Computed values

| Compound | System | Theory | Remark | Adsorption-induced change in the spin magnetic moment of the ferromagnetic slab [μB per molecule] |
|---|---|---|---|---|
| bare Co(0001) | ordered monolayer of the alkyne C20H38 (R-C≡CH → RCC* + ½ H2, R = octadecyl), 3.81 molecules per nm², 1 per cell | optB88-vdW on rev-vdW-DF2 geometries | not checked against measurements; uncertain by about 0.2 μB | -1.9 |
| pristine (111) facet of Ni | ordered monolayer of the alkyne C12H5F17 (R-C≡CH → RCC* + ½ H2, R = 1H,1H,2H,2H-perfluorodecyl), molecular coverage 2.75 nm⁻², 1 per periodic cell | rev-vdW-DF2 | not checked against measurements; uncertain by about 0.2 μB | -1.4 |